crystal & space group & system & method & remark & result & observed \\
\hline
interstitial O in amorphous In-Ga oxide (In:Ga = 1:1) & - & at a site where it rests at charge 0 as a peroxide ion, with O bonded to In at 2.26 Å, In at 2.31 Å, In at 2.41 Å, and O bonded to In at 2.16 Å, In at 2.30 Å & DFT (r2SCAN) & a learned potential made the glass; not checked against measurements, and a related check on crystals missed; one site in one model & charge-state transition level (0/2-) referenced to the VBM 0.49 eV & - \\
zircon-type HfSiO$_{4}$ & - & Al-on-Si substitution adjacent to a Si-on-Hf antisite defect, in its lowest form at each charge & DFT (r2SCAN) & not checked against measurements & charge-state transition level (-/2-) referenced to the VBM 4.70 eV; dε(-1/-2)/dP, referenced to the VBM 72 meV/GPa; d(E$_{C}$ − E$_{T}$)/dp, -1/-2 level -48 meV/GPa & - \\
zinc-blende ZnS & F-43m & Au on Zn's site, net spin 2 μB at charge +1 and 1 μB at charge 0 & HISS & this method missed its lab check & charge-state transition level (+/0) referenced to the VBM 0.36 eV; charge-state transition level (+/0) under the CBM 3.56 eV & - \\
monoclinic HfO$_{2}$ & P2$_{1}$/c, no. 14 & Nb-on-Hf substitution adjacent to an interstitial H atom, in its lowest form at each charge & DFT (r2SCAN) & not checked against measurements & charge-state transition level (0/-) referenced to the VBM 3.59 eV; dε(0/-1)/dP, referenced to the VBM 24 meV/GPa; d(E$_{C}$ − E$_{T}$)/dp, 0/-1 level -18 meV/GPa & - \\
4H-SiC & P6$_{3}$mc, no. 186 & C-on-Si antisite defect adjacent to a Si vacancy defect, on the hexagonal site of Si and the hexagonal site of Si, net spin 1 μB at charge +1 and 0 μB at charge 0 & HISS & the same atoms are lower as another defect; may be a broken-symmetry spin state; the spin is unsure; this method missed its lab check & charge-state transition level (+/0) referenced to the VBM 0.55 eV; charge-state transition level (+/0) under the CBM 3.13 eV & - \\
MgZnO2 & Pmc21 & Si on O's site, an ordered alloy, on the 2a site with 2 Mg + 2 Zn neighbours at a mean 1.98 Å & DD-RSH-CAM & the host's gap may be too wide & charge-state transition level (5+/4+) referenced to the VBM 2.77 eV; charge-state transition level (5+/4+) under the CBM 2.96 eV; charge-state transition level (4+/3+) referenced to the VBM 3.93 eV; charge-state transition level (4+/3+) under the CBM 1.80 eV; charge-state transition level (3+/2+) referenced to the VBM 4.41 eV; charge-state transition level (3+/2+) under the CBM 1.32 eV & - \\
NH2 on S's site in free-standing monolayer 2H-WS2 & - & - & hybrid DFT (HSE06) & a charge is only barely stable; such values missed their lab check & charge-state transition level (0/-) referenced to the VBM 2.22 eV; charge-state transition level (0/-) under the CBM 0.15 eV; CTL (0/-1) w.r.t. vacuum -3.90 eV & - \\
an extra In atom in amorphous La2Si2O7 & - & mean over cells' lowest sites & r2SCAN+rVV10 on r2SCAN geometries & not checked against measurements; a learned potential made the glass & charge-state transition level (3+/+) referenced to the VBM 2.10 eV; charge-state transition level (+/0) referenced to the VBM 3.99 eV & - \\
Si$_{2}$CN$_{4}$ & Aea2, no. 41 & Re-on-Si substitution & DD-RSH-CAM & spin-orbit coupling matters here, and is left out; less sure for a partly filled d or f shell; a charge may not be stable; the carriers may be the host's own & charge-state transition level (3+/2+) referenced to the VBM 0.17 eV; charge-state transition level (3+/2+) under the CBM 7.29 eV & - \\
GaAl3P4 & P-43m & Cu on Ga's site, an ordered alloy & G0W0@r2SCAN + r2SCAN relaxation energies & less sure for a partly filled d or f shell; not converged with the cell's size; not checked against measurements & charge-state transition level (-/2-) referenced to the VBM 1.43 eV & - \\
C & Fd-3m, no. 227 & substitutional S adjacent to a single vacancy, net spin 0 μB at charge 0 and 1 μB at charge -1 & DD-r2SCAN & - & charge-state transition level (0/-) referenced to the VBM 3.75 eV; charge-state transition level (0/-) under the CBM 1.84 eV & - \\
α-As$_{2}$Se$_{3}$ & - & interstitial Ag atom & hybrid DFT (HSE06) & a lower state may be missing; less sure for a partly filled d or f shell; this method missed its lab check & charge-state transition level (+/-) referenced to the VBM 1.76 eV; charge-state transition level (+/-) under the CBM 0.28 eV & - \\
substitutional Si on the S site in freestanding GaS monolayer & - & - & r2SCAN+rVV10 with spin–orbit coupling & such values missed their lab check & charge-state transition level (0/-) referenced to the VBM 1.75 eV; charge-state transition level (0/-) under the CBM 1.05 eV; CTL (0/-1) w.r.t. vacuum -4.74 eV; charge-state transition level (-/2-) referenced to the VBM 2.96 eV; charge-state transition level (-/2-) under the CBM -0.16 eV; CTL (-1/-2) w.r.t. vacuum -3.53 eV & - \\
GaP & - & interstitial B atom & DD-RSH-CAM & a charge may not be stable; a lower state may be missing; this method missed its lab check & charge-state transition level (3+/+) referenced to the VBM 0.19 eV; charge-state transition level (3+/+) under the CBM 2.12 eV & - \\
ordered Hf$_{0.5}$Zr$_{0.5}$O$_{2}$ & Pc, no. 7 & Ta-on-Hf substitution adjacent to an O vacancy defect, an ordered alloy, in its lowest form at each charge & DFT (r2SCAN) & not checked against measurements & charge-state transition level (+/0) referenced to the VBM 3.74 eV; dε(+1/0)/dP, referenced to the VBM 9 meV/GPa; d(E$_{C}$ − E$_{T}$)/dp, +1/0 level 5 meV/GPa & - \\
InP & - & Ni-on-In substitution, in its lowest form at each charge & DD-r2SCAN & - & charge-state transition level (0/-) referenced to the VBM 0.39 eV; dε(0/-1)/dP, referenced to the VBM 15 meV/GPa; d(E$_{C}$ − E$_{T}$)/dp, 0/-1 level 73 meV/GPa & InP (F-43m): defect level above the valence band = 0.48 eV (for Ni, first acceptor, isolated substitutional, DLTS) \\
luzonite Ga$_{0.75}$Al$_{0.25}$As & P-43m, no. 215 & Ge-on-Ga substitution, an ordered alloy & hybrid DFT (HSE06) & a less sure level; this method missed its lab check & charge-state transition level (+/0) referenced to the VBM 1.65 eV; charge-state transition level (+/0) under the CBM 0.02 eV & - \\
CaF2 & Fm-3m & Bi on Ca's site & DD-RSH-CAM & spin-orbit coupling matters here, and is left out; the host's gap may be too wide & charge-state transition level (+/-) referenced to the VBM 9.80 eV; charge-state transition level (+/-) under the CBM 3.55 eV; charge-state transition level (-/2-) referenced to the VBM 10.19 eV; charge-state transition level (-/2-) under the CBM 3.15 eV; charge-state transition level (2-/3-) referenced to the VBM 10.86 eV; charge-state transition level (2-/3-) under the CBM 2.49 eV & - \\
Co_Mo–H_ad complex in free-standing monolayer 2H-MoS$_{2}$ & - & - & dielectric-dependent range-separated hybrid r2SCAN & its spin or shape changed in this method; such values missed their lab check & charge-state transition level (2+/+) referenced to the VBM -0.16 eV; charge-state transition level (2+/+) under the CBM 2.92 eV; CTL (+2/+1) w.r.t. vacuum -6.82 eV; charge-state transition level (+/0) referenced to the VBM 0.80 eV; charge-state transition level (+/0) under the CBM 1.95 eV; CTL (+1/0) w.r.t. vacuum -5.85 eV & - \\
sinoite (Si$_{2}$N$_{2}$O) & - & C-on-N substitution adjacent to a N vacancy defect, in its lowest form at each charge & DFT (r2SCAN) & the pair may not be bound; not checked against measurements & charge-state transition level (-/2-) referenced to the VBM 3.88 eV; dε(-1/-2)/dP, referenced to the VBM 35 meV/GPa; d(E$_{C}$ − E$_{T}$)/dp, -1/-2 level 31 meV/GPa & - \\
alpha-Al2O3 & R-3c & Mg on Al's site next to Zr on Al's site, in its lowest form at each charge & hybrid DFT (HSE06) & not checked against measurements & charge-state transition level (0/-) referenced to the VBM 6.58 eV; dε(0/-1)/dP, referenced to the VBM 15 meV/GPa; d(E$_{C}$ − E$_{T}$)/dp, 0/-1 level 36 meV/GPa & - \\
bixbyite In$_{2}$O$_{3}$ & - & Br-on-O substitution, net spin 0 μB at charge +3 and 1 μB at charge +2 & DFT (r2SCAN) & one charge would lose its carrier to a band; the host itself traps this carrier about as well; this method missed its lab check & charge-state transition level (3+/2+) referenced to the VBM -0.56 eV; charge-state transition level (3+/2+) under the CBM 2.22 eV & - \\
wurtzite ZnO & P63mc & In on Zn's site next to interstitial H, net spin 1 μB at charge +1 and 0 μB at charge 0, in a metastable form at charge 0 & hybrid DFT (HSE06) & one charge is never the lowest (negative U); the pair isn't bound at some charges & charge-state transition level (+/0) referenced to the VBM 2.35 eV; charge-state transition level (+/0) under the CBM 0.20 eV & - \\
ordered Mg$_{0.75}$Cd$_{0.25}$Te & P-43m, no. 215 & interstitial Ti atom, an ordered alloy & hybrid DFT (HSE06) & a lower state may be missing; spin-orbit coupling matters here, and is left out; less sure for a partly filled d or f shell; a charge may not be stable; the host's gap may be too narrow; this method missed its lab check & charge-state transition level (3+/2+) referenced to the VBM 0.04 eV; charge-state transition level (3+/2+) under the CBM 2.71 eV & - \\